First-principles data

formula, theory, Rh-N distance to the leaving ligand in the reactant [Å], total Wiberg-Mayer bond order to the leaving ligand, relaxed force constant of the bond that breaks [N/m], Bader charge on the leaving ligand in the reactant [e], electronic dissociation energy to unrelaxed fragments [kJ/mol]
gas-phase reaction RhCp(CO)(N2) → RhCp(CO) + N2, PBE0-D3(BJ), 1.937, 0.57, 210, -0.16, 126